First-principles data

- SiO₂/Si₃N₄ interface, Si atom (bonded to 4 N at 1.79 to 1.88 Å and 1 Si at 2.40 Å; bonded to the added Si; 6.2 Å into the amorphous Si3N4 from the other interface) at interstitial Si (charge 0; 6.6 Å into the amorphous Si3N4 from the interface) in a stack: HSE06 ΔSCF (remark: atoms' shifts narrowly missed their lab check; one small model of the interface; includes a wider rearrangement of the stack; a bond of the stack has broken; the frozen core made Si's shifts 12% too large in test molecules) Si 2p BE shift vs. the same atom without the defect -0.78 eV
- pseudomorphic Si₀.₅Ge₀.₅/Si(001), Si atom (bonded to 1 H at 1.71 Å and 4 Si at 2.33 to 2.53 Å; bonded to the added H; 6.3 Å into the Si from the interface) at interstitial H (charge -1; 7.3 Å into the Si from the interface) in a stack: HSE06 ΔSCF (remark: atoms' shifts narrowly missed their lab check; one small model of the interface; the frozen core made Si's shifts 12% too large in test molecules; includes this model's interface dipole) ΔBE(Si 2p) vs. the interior average of defect-free Si₀.₅Ge₀.₅ -0.43 eV
- nitrided SiO2 on 4H-SiC(11-20), Si atom (bonded to 1 N at 1.75 Å and 3 C at 1.85 to 1.96 Å; 3.0 Å from the defect's centre; 2.2 Å into the 4H-SiC from the interface) at interstitial H (charge +1; 4.8 Å into the 4H-SiC from the interface) in a stack: r²SCAN ΔSCF on HSE06 geometries (remark: atoms' shifts narrowly missed their lab check; one small model of the interface; the frozen core made Si's shifts 12% too large in test molecules) Si 2p core-level shift relative to the mean binding energy inside defect-free 4H-SiC 1.52 eV
- amorphous Hf0.5Zr0.5O2 on amorphous SiO2, Si atom (bonded to 4 O at 1.57 to 1.73 Å; 2.1 Å from the defect's centre; 1.6 Å into the amorphous SiO2 from the interface) at an O vacancy (charge +2; 3.1 Å into the amorphous SiO2 from the interface) in a stack: r²SCAN ΔSCF on HSE06 geometries (remark: atoms' shifts narrowly missed their lab check; one small model of the interface; includes a wider rearrangement of the stack; the frozen core made Si's shifts 12% too large in test molecules) EB − ⟨EB⟩ for Si 2p (average taken inside the amorphous SiO₂ without the defect) 0.70 eV
- m-HfO₂(001) on a-SiO₂, Si atom (bonded to 3 O at 1.61 to 1.67 Å and 1 Si at 2.47 Å; 1.3 Å from the defect's centre; 5.0 Å into the amorphous SiO2 from the interface) at an O vacancy (charge 0; 4.9 Å into the amorphous SiO2 from the interface) in a stack: PBEsol ΔSCF on HSE06 geometries (remark: atoms' shifts narrowly missed their lab check; one small model of the interface; the frozen core made Si's shifts 12% too large in test molecules) Si 2p BE shift vs. the same atom without the defect -0.48 eV, Si 2p initial-state shift referenced to the same atom without the defect 0.02 eV, final-state contribution to the Si 2p core-level shift relative to the same atom without the defect -0.50 eV
- (110)Si/SiO₂ structure, Si atom (bonded to 3 Si at 2.36 to 2.51 Å; 2.1 Å from the defect's centre; 8.9 Å into the Si from the interface) at a Si vacancy (charge 0; 8.6 Å into the Si from the interface) in a stack: HSE06 ΔSCF (remark: atoms' shifts narrowly missed their lab check; one small model of the interface; the frozen core made Si's shifts 12% too large in test molecules) Si 2p binding energy shift with respect to the average in the interior of defect-free silicon 0.12 eV
- HfO2/SiO2 on Si0.75Ge0.25(001) strained to Si, Si atom (bonded to 3 Si at 2.37 to 2.38 Å; 2.1 Å from the defect's centre; 7.4 Å into the Si0.75Ge0.25 from the Si0.75Ge0.25/SiO2 interface at the channel's lower face) at a Si vacancy (charge -2; 7.3 Å into the Si0.75Ge0.25 from the Si0.75Ge0.25/SiO2 interface at the channel's upper face) in a stack: HSE06 ΔSCF (remark: atoms' shifts narrowly missed their lab check; one small model of the interface; the alloy is an ordered stand-in; an unsure alignment; the frozen core made Si's shifts 12% too large in test molecules; not converged with the cell's size) Si 2p BE shift vs. the same atom without the defect -1.36 eV
- SiO₂ on the (110) surface of Si₀.₇₅Ge₀.₂₅ constrained in plane to the silicon lattice, Si atom (bonded to 1 F at 1.61 Å, 2 Si at 2.34 to 2.35 Å and 1 Ge at 2.35 Å; bonded to the added F; 0.9 Å into the Si0.75Ge0.25 from the interface) at a Si dangling bond (backed by two Si and one Ge) with added F (charge 0; 0.3 Å into the Si0.75Ge0.25 from the interface) in a stack: HSE06 ΔSCF (remark: atoms' shifts narrowly missed their lab check; one small model of the interface; the frozen core made Si's shifts 12% too large in test molecules) Si 2p BE shift vs. the same atom without the defect 1.03 eV
- Si(001)/SiO₂/Hf₀.₅Zr₀.₅O₂ stack, Si atom (bonded to 4 O at 1.61 to 1.64 Å; 4.3 Å from the defect's centre; 2.5 Å into the amorphous SiO2 from the Si/SiO2 interface at the channel's lower face) at interstitial H (charge -1; 1.8 Å into the amorphous SiO2 from the SiO2/Hf0.5Zr0.5O2 interface nearest the channel's lower face) in a stack: PBEsol ΔSCF on HSE06 geometries (remark: atoms' shifts narrowly missed their lab check; one small model of the interface; the frozen core made Si's shifts 12% too large in test molecules; includes this model's interface dipole) Si 2p binding energy shift with respect to the average in the interior of defect-free silicon 2.18 eV, initial-state term of the Si 2p XPS chemical shift, measured from the mean peak position within the Si layer of the defect-free model 0.37 eV, Si 2p BE shift due to core-hole screening, relative to the mean line inside the Si in the absence of the defect 1.81 eV
- Si(110)/SiO₂/HfO₂ stack, Si atom (bonded to 4 O at 1.58 to 1.68 Å; 2.8 Å from the defect's centre; 1.5 Å into the amorphous SiO2 from the SiO2/HfO2 interface nearest the channel's upper face) at an O vacancy (charge +2; 0.6 Å into the amorphous SiO2 from the SiO2/HfO2 interface nearest the channel's upper face) in a stack: PBEsol ΔSCF on HSE06 geometries (remark: atoms' shifts narrowly missed their lab check; one small model of the interface; includes a wider rearrangement of the stack; the frozen core made Si's shifts 12% too large in test molecules) Si 2p BE shift vs. the same atom without the defect 1.01 eV, Si 2p initial-state shift referenced to the same atom without the defect 0.99 eV, final-state contribution to the Si 2p core-level shift relative to the same atom without the defect 0.02 eV
- Si4O5N2 on Si(001), Si atom (bonded to 2 O at 1.65 to 1.68 Å, 1 N at 1.79 Å and 1 Si at 2.43 Å; 2.1 Å from the defect's centre; 1.5 Å into the amorphous Si4O5N2 from the interface) at an O vacancy with added H (charge +1; 0.1 Å into the Si from the interface) in a stack: HSE06 ΔSCF (remark: atoms' shifts narrowly missed their lab check; one small model of the interface; the frozen core made Si's shifts 12% too large in test molecules) Si 2p BE shift vs. the same atom without the defect -0.32 eV
- hexagonal boron nitride, O-Si pair (O_N–Si_B), at the measured lattice, charge -2, atom: Si with 2 N at 1.79 to 1.86 Å and 2 B at 2.09 to 2.12 Å, part of the defect: r²SCAN ΔSCF (remark: such values missed their lab check; the frozen core may make Si's shifts 10 to 20% too large) Si 2p BE shift referenced to the silicon-on-boron defect with charge +1 -4.59 eV, Si 2p initial-state CLS vs. Si_B (q = +1) -4.13 eV, final-state contribution to the Si 2p core-level shift relative to Si on the B site in charge state +1 -0.46 eV
- (11̄00) GaN capped with SiO₂, Si atom (bonded to 4 O at 1.60 to 1.75 Å; 2.7 Å from the defect's centre; 2.7 Å into the amorphous SiO2 from the interface) at an O vacancy (charge +2; 4.3 Å into the amorphous SiO2 from the interface) in a stack: HSE06 ΔSCF (remark: atoms' shifts narrowly missed their lab check; one small model of the interface; the frozen core made Si's shifts 12% too large in test molecules) EB − ⟨EB⟩ for Si 2p (average taken inside the amorphous SiO₂ without the defect) 1.58 eV
- Si₃N₄/GaN structure with polar interfaces, Si atom (bonded to 4 N at 1.72 to 1.94 Å; 0.0 Å from the defect's centre; 0.6 Å into the amorphous Si3N4 from the interface at the N face (000-1) of GaN) at a Si dangling bond (backed by three N) (charge +1; 0.6 Å into the amorphous Si3N4 from the interface at the N face (000-1) of GaN) in a stack: r²SCAN ΔSCF on HSE06 geometries (remark: atoms' shifts narrowly missed their lab check; one small model of the interface; the frozen core made Si's shifts 12% too large in test molecules) Si 2p BE shift vs. the same atom without the defect 0.97 eV
- beta-silicon nitride, Ge-vacancy pair (Ge_Si–v_N), charge +3, on the N site with 3 Si at 1.73 Å, atom: Si with 3 N at 1.66 Å, 2.4 Å from the defect: HSE06 ΔSCF on r²SCAN geometries (remark: such values missed their lab check; the frozen core may make Si's shifts 10 to 20% too large) Si 2p BE shift vs. pristine crystal 2.24 eV
- a-Al₂O₃-coated a-SiO₂, Si atom (bonded to 4 O at 1.60 to 1.64 Å; 3.1 Å from the defect's centre; 4.9 Å into the amorphous SiO2 from the interface) at an O vacancy (charge +2; 3.1 Å into the amorphous SiO2 from the interface) in a stack: r²SCAN ΔSCF on HSE06 geometries (remark: atoms' shifts narrowly missed their lab check; one small model of the interface; atoms move off their sites; the frozen core made Si's shifts 12% too large in test molecules; not converged with the cell's size) Si 2p BE shift vs. the same atom without the defect 1.11 eV